- monoclinic FeCo₂PdN (space group P2/m, no. 10), substitutional As impurity at the N site, substitution level 1/6: PBEsol unit cell dimension a 3.785 Å, b-axis lattice constant 3.802 Å, unit-cell edge length c 3.861 Å, average bond length at the dopant site (6 nearest neighbors) 2.258 Å, ΔV_atom/V_atom 4.573 %
- orthorhombic In₄Ga₄As₃Sb₅ (space group Pmm2, no. 25): r2SCAN unit cell dimension a 4.357 Å, b-axis lattice constant 4.373 Å, unit-cell edge length c 24.77 Å
- MoReSn2S8 (space group P-6m2), Bi substituting for Mo, 1 in 4: r2SCAN+D3(BJ) (remark: doubtful: the cells may differ in a second way, such as a distortion that only some of them made, so their differences needn't come from the stated change) unit cell dimension a 3.445 Å, unit-cell edge length c 24.05 Å
- rhombohedral AsP (space group R3̄m, no. 166), substitutional Te impurity at the P site, substitution level 1/26: r2SCAN+D3(BJ) unit cell dimension a 3.555 Å, unit-cell edge length c 22.26 Å, average bond length at the dopant site (3 nearest neighbors) 2.667 Å, ΔV_atom/V_atom 0.975 %
- orthorhombic AgAlO₂ (space group Pna2₁, no. 33), substitutional Nb impurity at the Ag site, substitution level 1/8: r2SCAN unit cell dimension a 5.343 Å, b-axis lattice constant 7.067 Å, unit-cell edge length c 5.420 Å, average bond length at the dopant site (4 nearest neighbors) 2.254 Å, ΔV_atom/V_atom 0.482 %
- monoclinic Pd₄Ag (space group C2/m, no. 12), substitutional Li impurity at the Pd site (next to 4 Ag and 8 Pd), substitution level 1/28: r2SCAN unit cell dimension a 4.821 Å, b-axis lattice constant 13.96 Å, unit-cell edge length c 2.780 Å, average bond length at the dopant site (12 nearest neighbors) 2.768 Å, ΔV_atom/V_atom -0.381 %
- orthorhombic NbCoP (space group Pnma, no. 62): r2SCAN unit cell dimension a 6.111 Å, b-axis lattice constant 3.576 Å, unit-cell edge length c 6.916 Å, density 8.034 g/cm^3, average nearest-neighbor distance ⟨d_NN⟩ 2.337 Å, closest atom–atom distance 2.231 Å
- monoclinic Cd₄MgS₃Te₂ (space group Cm, no. 8): HSE06 unit cell dimension a 14.37 Å, b-axis lattice constant 4.335 Å, unit-cell edge length c 10.61 Å, density 4.777 g/cm^3, average nearest-neighbor distance ⟨d_NN⟩ 2.576 Å, β (conventional cell) 119.8 deg
- orthorhombic Ni₅Si (space group Pmmn, no. 59): r2SCAN unit cell dimension a 3.485 Å, b-axis lattice constant 7.345 Å, unit-cell edge length c 4.895 Å
- rhombohedral Ga₂AlAs₃ (space group R3, no. 146), substitutional Zn impurity at the Al site (site 2 of 2), substitution level 1/4: r2SCAN unit cell dimension a 6.899 Å, unit-cell edge length c 19.84 Å, average bond length at the dopant site (4 nearest neighbors) 2.440 Å, ΔV_atom/V_atom -0.337 %
- orthorhombic FrCuO (space group Cmcm, no. 63), substitutional F impurity at the O site, 8.33% F doping: r2SCAN unit cell dimension a 6.205 Å, b-axis lattice constant 10.59 Å, unit-cell edge length c 4.998 Å, average bond length at the dopant site (2 nearest neighbors) 1.967 Å, ΔV_atom/V_atom 0.876 %
- orthorhombic SnGe₂ (space group Pmm2, no. 25), substitutional Bi impurity at the Sn site (site 2 of 4), substitution level 1/8: r2SCAN unit cell dimension a 4.241 Å, b-axis lattice constant 4.254 Å, unit-cell edge length c 18.15 Å, average bond length at the dopant site (4 nearest neighbors) 2.829 Å, ΔV_atom/V_atom 1.834 %
- tetragonal BaSrMnO₄ (space group I4mm, no. 107), substitutional Pb impurity at the Sr site, substitution level 1/4: r2SCAN unit cell dimension a 3.857 Å, unit-cell edge length c 13.03 Å, average bond length at the dopant site (9 nearest neighbors) 2.696 Å, ΔV_atom/V_atom 0.924 %
- hexagonal ZnTe (space group P6₄22, no. 181), substitutional Mg impurity at the Zn site, substitution level 1/12: r2SCAN unit cell dimension a 4.305 Å, unit-cell edge length c 9.789 Å, average bond length at the dopant site (4 nearest neighbors) 2.796 Å, ΔV_atom/V_atom 1.312 %
- orthorhombic FeCo₄Ni₃B₄ (space group Amm2, no. 38): PBEsol (remark: doubtful) unit cell dimension a 7.049 Å, b-axis lattice constant 4.153 Å, unit-cell edge length c 6.935 Å
- monoclinic MgZn₇SSe₇ (space group Cm, no. 8): PBEsol unit cell dimension a 11.26 Å, b-axis lattice constant 7.964 Å, unit-cell edge length c 9.761 Å